Calculated properties

compound	space group	case	theory	remark	surface energy σ [J/m2]
KCNS (010)	Pbcm	16.4 Å slab	DFT (LDA)	doubtful: it includes the strain energy of another functional's geometry	0.26
MnSb2O6 (11-20)	P-31m	5.2 Å slab	LDA+U	doubtful: it includes the strain energy of another functional's geometry	1.75
Cs2NbSeCl5 (100)	I4mm	7.3 Å slab	GAM	-	0.10
MgYAu2	P63/mmc	(10-10) surface, 8.0 Å film	PET-MAD-S 1.6 (machine-learned potential)	-	1.41
ordered NaCl0.8Br0.2 (110)	C2/m	3.8 Å slab	DFT-r2SCAN	-	0.39
Heusler TiPd2Al (110)	-	15.3 Å slab	DFT-PBEsol	-	1.66
PtB (11-20)	P-3m1	7.7 Å slab	DFT-r2SCAN	-	1.90
Ti2NbRh3 (110)	P4/mmm	8.2 Å slab	r²SCAN+SOC	doubtful: it includes the strain energy of another functional's geometry	2.11
CsAuSe3 (001)	C2/c	7.1 Å slab	DFT-r2SCAN	-	0.12
ordered In2S1.5Se1.5 (100)	C2	4.9 Å slab	DFT-PBEsol	-	0.34
B4P2AsSb (11-20)	R3m	8.4 Å slab	DFT-PBEsol	-	1.47
Hf2CuGa2 (100)	P4/mbm	6.3 Å slab	DFT-r2SCAN	-	2.12
V3SiC	Cmcm	(110) surface, 11.5 Å film	DFT-r2SCAN	-	3.06
TiV2Ir (110)	Ama2	3.9 Å slab	PET-OMAD-S (machine-learned potential)	-	2.59
Pd8Al (001)	I4/mmm	3.9 Å slab	DFT-PBEsol	-	1.94
MgIr4 (110)	I4/m	8.6 Å slab	DFT-PBEsol	-	3.41
Pt2PdSi4 (11-20)	R-3m	9.6 Å slab	DFT-r2SCAN	-	1.27
AgCu3In	P-1	(001) surface, 18.2 Å film	N12	doubtful: it includes the strain energy of another functional's geometry	1.02
Cu2CoBr4 (101)	I-42m	9.9 Å slab	HISS	doubtful: it includes the strain energy of another functional's geometry	0.09
Y3RuIn3Ge2 (10-10)	P-62m	6.3 Å slab	DFT-r2SCAN	-	1.16
Zr2ZnAl (100)	I4/mmm	8.6 Å slab	HISS	doubtful: it includes the strain energy of another functional's geometry	1.77
W2Co (101)	I4/mcm	5.5 Å slab	DFT-r2SCAN	-	3.63
Ta4GaGeC2 (11-20)	P-6m2	7.9 Å slab	r²SCAN+SOC	doubtful: it includes the strain energy of another functional's geometry	2.53
La3Bi2Te	Immm	(010) surface, 9.8 Å film	PET-OMAD-S (machine-learned potential)	-	0.37
Sc5Co	C2/m	(100) surface, 10.1 Å film	DFT-HSE06	doubtful: it includes the strain energy of another functional's geometry	1.16
MgGa2 (110)	I4/mmm	6.4 Å slab	PBEsol+D3(BJ)	doubtful: it includes the strain energy of another functional's geometry	1.01
LaAu (001)	Pnma	8.9 Å slab	DFT-PBEsol	-	1.10
W5As4	I4/m	(110) surface, 20.3 Å film	DFT-HSE06	doubtful: it includes the strain energy of another functional's geometry	1.15
ordered Cd0.25Zn0.75S0.5Se0.5 (010)	Cm	9.9 Å slab	DFT-HSE06	-	0.38
La2YSc	R3m	(11-20) surface, 3.5 Å film	SevenNet-0 (machine-learned potential)	-	0.68
Ni8SnAs2 (100)	P-1	8.2 Å slab	DFT-r2SCAN	-	1.40
SrHOI (11-20)	P63mc	10.5 Å slab	DFT-HSE06	-	0.25